First-principles data

compound & space group & case & method & remark & result \\
\hline
Fe$_{5}$Co$_{4}$Ni & P4/m & - & PBEsol+DMFT & - & largest long-lived d-shell local moment in the paramagnetic state 2.301 Bohr magnetons; largest instantaneous d-electron local moment 2.606 Bohr magnetons \\
Ga4P3As & P2221 & neutral P-on-As antisite, 32-atom cell, from the pure elements & optB88-vdW & doubtful: it includes the strain energy of another functional's geometry & defect formation enthalpy ΔH$_{f}$ -0.28 eV \\
SrCaIr$_{2}$Si$_{2}$ & P4mm & - & r2SCAN & - & unit-cell parameter a 4.094 Å; c lattice constant 7.913 Å \\
Cd$_{4}$HgSeTe$_{4}$ & Cm & (010)-oriented surface, 9.1 Å thick film & HSE06 & - & mean nearest-neighbor separation 2.721 Å; separation of the film's two opposite outermost atomic planes 7.460 Å; shortest nearest-neighbor distance 2.598 Å \\
Co$_{4}$Cu & R$\bar{3}$m & - & PBEsol & - & polycrystalline shear wave velocity 3.322 km s⁻¹; θ$_{D}$ from the mean sound velocity 503.0 K \\
LaFeAl11 & P-1 & neutral Al interstitial, 26-atom cell, from the pure elements & WC & doubtful: it includes the strain energy of another functional's geometry & defect formation enthalpy ΔH$_{f}$ 2.40 eV \\
AgCu$_{7}$ & Cmmm & neutral silver antisite on the copper site (site 3 of 3), simulation box of 32 atoms & HSE06 & - & density of states N(E) averaged over approximately E$_{F}$ ± 0.4 eV 0.218 states/eV per atom \\
SbSe$_{2}$ & C2/m & atomically thin sheet, layer count 1 & rev-vdW-DF2 & - & electron affinity 4.22 eV \\
YScSe$_{2}$ & P$\bar{3}$m1 & - & optB88-vdW & - & density of states N(E) averaged over approximately E$_{F}$ ± 0.4 eV 0.660 states/eV per atom \\
Ir$_{3}$RuO$_{8}$ & R$\bar{3}$ & - & MACE-MPA-0 (machine-learned potential) & - & enthalpy of formation -0.90 eV atom⁻¹ \\
InAlSb2 & R3m & (11-20) surface, 11.2 Å film & r2SCAN & - & computed band gap 0.85 eV \\
CsRb2Ag3Bi2 & R-3m & Pt substituting for Ag, 1 in 12 & vdW-DF-cx & - & net spin magnetization integrated over the cell 0.993 Bohr magnetons; largest atomic spin magnetic moment 0.232 Bohr magnetons \\